Computed values

Within rev-vdW-DF2, *CH$_{3}$N(CH$_{3}$)CH$_{2}$CN(CH$_{3}$)CH$_{3}$ + *O → *CH$_{3}$N(CH$_{2}$)CH$_{2}$CN(CH$_{3}$)CH$_{3}$ + *OH on Ni(111) (remark: this method missed its lab check; close to its periodic image, so may depend on the cell's size) is found to have an activation barrier from the separately adsorbed reactants of 1.37 eV.